Calculated properties

gaseous Nb(OEt)3, name: triethoxoniobium / ωB97M-V//ωB97X-D3(BJ) / Nb 4d character of the vertically ionized orbital: 66 % / Nb 5s character of the vertically ionized orbital: 30 % / rms radius of the hole orbital for vertical ionization: 1.6 Å